- Hf0.5Zr0.5O2:Mg (Pca2₁, 3.12% cation-site substitution, 1.56% of O sites vacant for charge balance), clamped to the polar phase's (001) plane at +3% biaxial strain, in its own lowest orientation, one quasi-random Zr16Hf15MgO63 cell: PBEsol (remark: not checked against measurements) total energy relative to the ferroelectric orthorhombic (Pca2_1) film -22.6 meV per formula unit
- BN, recoiling N atom, hexagonal BN structure, bonded to 3 B, 192-atom cell at 0 K, at r2SCAN+rVV10's lattice, kicked along [-0.1 -0.52 0.62 1], 77° from pointing at a bonded neighbour, on a line that passes 1.2 Å from the B atom 3.0 Å ahead, one trajectory after a recoil of 24.8 eV: r2SCAN molecular dynamics residual B vacancy count 0.00, residual N vacancy count 1, residual misplaced atom count (interstitial, shifted or anti-site) 2, like-atom replacement count 0.00, final distance of the primary recoil atom from its original lattice site 2.5 Å
- Sn solute at the fcc Rh Σ3 (111)[1-10] STGB (coherent twin), substituting for Rh, 5.33 solute atoms per nm²: PBEsol + Landauer transport (remark: the same calculation in r2SCAN missed its lab check on pure metals' clean boundaries; the solute hardly binds there; the solute's site lies off the boundary plane; may not be converged) impurity-induced excess boundary resistance (resistance × area) 0.306 fΩ m², areal resistance 0.384 fΩ m², mean probability of electron backscattering at the interface 45.9 %, G/A (Landauer) 1.195 ×10¹⁵ S/m²
- amorphous indium gallium zinc oxide with an atomic ratio of In:Ga:Zn = 1:1:2, O atom (neighbours Zn at 1.92 Å (which has 4 O), In at 2.16 Å (5 O), Zn at 2.29 Å (5 O), In at 2.30 Å (6 O); 3.09 Å from the defect) at an O vacancy holding one H (charge +1; as H on metal; the missing O was bonded to 1 In, 1 Ga and 2 Zn; nearest metals Ga at 1.8 Å, Zn at 2.2 Å, In at 2.5 Å, Zn at 2.9 Å and Ga at 3.2 Å): LAK on r2SCAN geometries (remark: such values missed their lab check; a learned potential made the glass) oxygen-17 quadrupolar coupling C_Q -2.37 MHz, asymmetry parameter of the nuclear quadrupole interaction 0.52
- tantalum aluminum carbide Ta2AlC [#194], Li at an interstitial site: r2SCAN local magnetic moment on Li 0 μ_B, relaxation volume 7.0 Å^3, shortest Li-Al interatomic distance 2.18 Å, shortest Li-Ta interatomic distance 2.81 Å
- amorphous In-Ga oxide (In:Ga = 1:1), H atom (neighbours Ga at 1.62 Å (which has 4 O), In at 2.04 Å (5 O); nearest O at 2.41 and 2.42 Å) at interstitial H (charge -1; as H on metal; nearest metals Ga at 1.6 Å, In at 2.0 Å, Ga at 2.7 Å, In at 2.7 Å and Ga at 3.3 Å): r2SCAN (remark: such values missed their lab check, which had only other elements; a learned potential made the glass; usually not the lowest form at this charge) ²H quadrupolar coupling constant (C_Q) 0.080 MHz, asymmetry parameter of the nuclear quadrupole interaction 0.16
- amorphous In-Ga-O with In:Ga = 2:1, O atom (bonded to 3 In; 3.58 Å from the defect) at interstitial H (charge -1; as a hydroxyl; nearest metals Ga at 2.4 Å, In at 2.5 Å, In at 2.7 Å, In at 2.9 Å and In at 3.0 Å): LAK on r2SCAN geometries (remark: such values missed their lab check; a learned potential made the glass; the structure isn't a minimum in HSE06; it may ionize in a larger cell; metals trap two of the electrons, and in HSE06 such forms are almost never as stable as charge +1) oxygen-17 quadrupolar coupling C_Q 2.80 MHz
- gaseous Ir(acac), name: (acetylacetonato)iridium: binary-encounter-Bethe (BEB) theory on G0W0 levels//ωB97X-D3(BJ) (remark: not checked against measurements) total cross section for ionization by electron impact at 8 eV 0.715 Å², total cross section for ionization by electron impact at 10 eV 2.43 Å², total cross section for ionization by electron impact at 12 eV 4.17 Å², total cross section for ionization by electron impact at 15 eV 6.90 Å², total cross section for ionization by electron impact at 20 eV 12.0 Å², total cross section for ionization by electron impact at 30 eV 19.0 Å²
- ruthenium silicide RuSi [#221], Hf diffusion via vacancies, on Si's site, paired with a vacancy of Si: PBEsol on r2SCAN geometries (remark: the same calculation in r2SCAN missed its lab check) diffusion activation energy at constant vacancy concentration 3.70 eV
- the reaction Me-amd* + H2O* → HMe-amd* + OH* on Co(0001), HMe-amd: N,N'-dimethylacetamidine, Me-amd: N,N'-dimethylacetamidinate: rev-vdW-DF2 (remark: not checked against measurements) reaction energy E_rxn, non-interacting separate adsorbates -0.27 eV
- H/Si(100)-(2×1) at 1 ML coverage (one H on each dimerized Si), band of the skeletal bend at C bonded to three C and Hf (mixed with the motion of the slab's own bonds; the lower in wavenumber of 2 such; 2 modes per cell) at the reacting site after the step Si-H* + Hf(MeCp)2Me(OMe) → Si-Hf(MeCp)2(OMe)* + CH4, 1.2 nm² cell: PBEsol (remark: the product may have lower forms; less sure, as it couples to atoms that were held) intensity-weighted mean harmonic frequency 321 cm⁻¹
- tetragonal rutile SnO2, Sn monovacancy, net spin 1 μB at charge -1 and 2 μB at charge -2, in a metastable form at charge -1: HSE06 (remark: may be a broken-symmetry spin state; one charge is never the lowest (negative U); the carrier changes its orbital on the way; such barriers missed their lab check, and real ones can be far lower) classical electron-capture energy barrier from the crossing of the configuration-coordinate curves, initial charge -1 0.00 eV, electron capture barrier from Marcus theory (initial charge state -1) 0.00 eV, Marcus barrier for hole capture in charge state -2 0.08 eV
- HfO2 [Pca21], interstitial Mn: HSE06 (remark: this charge state isn't settled) minimum Mn–O interatomic distance in charge state -1 1.96 Å, minimum Mn–O interatomic distance in charge state -2 1.95 Å, minimum Mn–O interatomic distance in charge state -3 1.96 Å
- HI on the (111) surface of platinum: optB88-vdW//rev-vdW-DF2 (remark: the same calculation in rev-vdW-DF2 missed its lab check on binding energies; some starts fell apart, so it may be short-lived) G_ads (harmonic), 10 Pa, 200 °C 0.32 eV, G_ads (harmonic), 10 Pa, 300 °C 0.53 eV, G_ads (harmonic), 10 Pa, 400 °C 0.74 eV
- breakdown of WO(C2H5)F3 already adsorbed on tungsten (110) into WOF3* and C2H5*: rev-vdW-DF2 (remark: this method missed its lab check) reaction barrier measured from the adsorbed reactant 0.63 eV
- initially bare Ag(111), after adsorbing 20.8 O per nm², removal of one surface atom as Ag(g), 0.86 nm² cell: RPBE//r2SCAN+rVV10 (remark: not checked against measurements; a rebuilt layer, which a real surface needn't reach; an upper bound; the slab may be too thin) E_removal (easiest site found, any ligands from the surface) 1.72 eV
- gas-phase dissociation ScH(NEtMe)2 → ScH(NEtMe) + NEtMe: r2SCAN-D4//ωB97X-D3(BJ) (remark: not checked against measurements) 0 K bond dissociation energy 3.59 eV
- α-In2Se3-type monolayer of In2Se2Te (Se-In-Se-In-Te from the bottom), the polar form is the one with its fourfold metal below, uniform polarization reversal at fixed lattice, starting with the fourfold metal below and sixfold above, s is the path length over all atoms: r2SCAN+rVV10 (remark: not checked against measurements; rough, as the gap is nearly or fully closed) electrostatic potential difference at s = 5.07 Å (top vacuum minus bottom vacuum) 1.52 V
- ZrSiO4 [I41/amd], Al on Si's site next to interstitial H, charge 0, C1 symmetry, local vibrational mode: the 4th highest of 4, mostly of atoms other than the defect's H, in a phonon gap: r2SCAN (remark: its lab check passed, but had no case like this; may lie within the host's longitudinal optical band) harmonic frequency 710 cm⁻¹, harmonic vibrational frequency of the deuterated defect (H → D) 702 cm⁻¹
- amorphous In-Zn-O with In:Zn = 2:1, In atom (bonded to 6 O at 2.12 to 2.33 Å), defect-free, quenched sample 5: r2SCAN with semicore states (remark: such values missed their lab check, which had only other elements; a learned potential made the glass) C_Q (e²qQ/h) of ¹¹⁵In -167 MHz
- the reaction Ir(acac)(CO)2* → Ir(CH3C(O)CC(CH3)O)(CO)2* + H* on Ir(211) precovered with 7.7 O per nm², 1.82 nm² cell, acac: acetylacetonate: harmonic transition-state theory on optB88-vdW//rev-vdW-DF2 (remark: the same calculation in rev-vdW-DF2 missed its lab check on clean surfaces' barriers; may be too fast, as any rise to the separated fragments isn't counted) common logarithm of the reaction probability per surface collision from the gas phase at 300 °C, layer blocking not included -4.5
- SiO2(101) (α-cristobalite) with OCH3 at 4.9 per nm², recoil ejection of SiO(CH3) from the surface, kick along the outward normal to the group SiO(CH3) as a whole, which has 3 Si-O bonds to the surface and whose Si lies 3.33 Å below the highest atom, 1.63 nm² cell at 0 K, one trajectory after a recoil of 31.68 eV: r2SCAN molecular dynamics out-of-plane translational kinetic energy of the SiO(CH3) group at time 5.3 fs 28.62 eV, out-of-plane translational kinetic energy of the SiO(CH3) group at time 10.56 fs 23.09 eV, out-of-plane translational kinetic energy of the SiO(CH3) group at time 16.57 fs 17.59 eV, out-of-plane translational kinetic energy of the SiO(CH3) group at time 24.12 fs 13.66 eV, out-of-plane translational kinetic energy of the SiO(CH3) group at time 31.28 fs 12.09 eV, out-of-plane translational kinetic energy of the SiO(CH3) group at time 40.07 fs 10.19 eV
- zinc-blende AlAs, O incorporated on the As sublattice, net spin 1 μB at charge 0 and 0 μB at charge -1: HISS (remark: one vibration describes it poorly; such values missed their lab check) S (q = 0, from the q = -1 geometry) 62, effective phonon energy ħΩ in charge state 0, along the 0/-1 configuration coordinate 17 meV, S (q = -1, from the q = 0 geometry) 29, effective phonon energy ħΩ in charge state -1, along the 0/-1 configuration coordinate 24 meV, PL FWHM (0 K, hole capture, initial charge -1) 0.27 eV
- MgO [Fm-3m], Zr on Mg's site, charge +1, 1 unpaired electron: r2SCAN off-center displacement of Zr 0.00 Å